Simulation summary

| Crystal | Symmetry | Case | Functional | Remark | Result |
|---|---|---|---|---|---|
| Ba2Sn17 | Fd-3m, cubic | - | DFT-r2SCAN | - | mass density 5.15 g/cm3; formation energy with respect to competing phases 76 meV atom⁻¹; E_coh per atom 3.28 eV/atom; N(E_F) 0.61 per eV per atom |
| Mg2Ti3Rh2AuIn3 | I-4m2, tetragonal | - | DFT-r2SCAN | - | mass density 7.97 g/cm3; formation energy with respect to competing phases 137 meV atom⁻¹; E_coh per atom 3.95 eV/atom |
| Zn5Se3Cl4 | C2/m, monoclinic | - | G0W0 from r2SCAN (with r2SCAN's spin-orbit coupling added) | - | calculated spin-orbit-corrected G0W0 minimum direct gap 3.96 eV; calculated G0W0+SOC direct–fundamental gap difference 0.02 eV |
| CoNi3H8 | Pm-3m | - | DFT-PBEsol | - | ω_log 37.3 meV; λ⟨ω²⟩ 2035 meV² |
| NiRhTeO6 | P42nm, tetragonal | - | r2SCAN+U | without scattering by spins | a-axis lattice thermal conductivity κ_lat at 300 K (r2SCAN+U, phonon BTE) 25.46 W/(m K); r2SCAN+U phonon thermal conductivity in the b direction at 300 K from the Boltzmann transport equation 25.46 W/(m K); lattice thermal conductivity along the c axis at 300 K (BTE, r2SCAN+U) 35.05 W/(m K); largest eigenvalue of κ_lat (r2SCAN+U, phonon BTE, T = 300 K) 35.05 W/(m K); average lattice thermal conductivity of the isotopically pure crystal at 300 K (BTE, r2SCAN+U) 29.44 W/(m K) |
| Mg2NiO3 | P-3m1, trigonal | temperature: 300 | Boltzmann equation in r2SCAN | - | mean relative spectral width of the phonon modes at 300 K from Boltzmann transport theory at the r²SCAN level 0.96 %; off-diagonal fraction κ_OD/κ_L at 300 K (BTE, r2SCAN) 1.48 % |
| SrSc3Te6 | C2/m | (131) surface | DFT-PBEsol | - | specific surface energy 0.40 J m-2 |
| Ti5Sn3O | P63/mcm, hexagonal | - | r2SCAN+rVV10 | - | bulk elastic modulus 133 GPa |
| Cu3Sc2GaO6 | P63/mcm | - | r2SCAN+U | - | calculated electronic band gap 2.65 eV |
| tetragonal La4310 | - | (110) slab | DFT-r2SCAN | - | specific surface energy 1.22 J m-2 |
| BiTe4I | P3m1, trigonal | - | DFT-r2SCAN | - | optical permittivity ε_opt 16.70; lowest optical phonon frequency at Γ 12 cm^-1; frequency of the highest optical mode at the Γ point (LO–TO splitting included) 174 cm^-1 |
| Ni3O4 | C2/m, monoclinic | - | r2SCAN+U | - | formation energy -1.01 eV/atom |